Calculated properties

[ωB97X-D3(BJ)] the gas-phase protolysis ScCp3 + N2H4 → Sc(NH2NH)Cp2 + CpH: reaction entropy change ΔS at 298 K and a pressure of 1 bar = 28.3 J/(mol K), ΣZPE(products) − ΣZPE(reactants) = -6.3 kJ mol⁻¹
[ωB97X-D3(BJ)] the gas-phase abstraction Mo(PhEt)2 + CH3 → Mo(cyclo[C(CH2CH2)CHCHCHCHCH])(PhEt) + CH4, PhEt: ethylbenzene: reaction entropy change ΔS at 298 K and a pressure of 1 bar = 5.6 J/(mol K), ΣZPE(products) − ΣZPE(reactants) = 0.7 kJ mol⁻¹
[ωB97X-D3(BJ)] gas-phase formation of SiF₃OCH₂CH₃ and HF from SiF₄ and CH₃CH₂OH by protonolysis: reaction entropy change ΔS at 298 K and a pressure of 1 bar = 1.4 J/(mol K), ΣZPE(products) − ΣZPE(reactants) = -5.7 kJ mol⁻¹
[ωB97X-D3(BJ)] the gas-phase oxidative addition Rh(C2H4)2(acac) + CH3OH → RhH(C2H4)2(CH3O)(acac), acac: acetylacetonate: reaction entropy change ΔS at 298 K and a pressure of 1 bar = -161.6 J/(mol K), ΣZPE(products) − ΣZPE(reactants) = 1.0 kJ mol⁻¹